DFT results

Formula, Symmetry, Theory, Theoretical band-gap energy [eV]
VMo₅, "Cmmm, #65", LDA, 0.0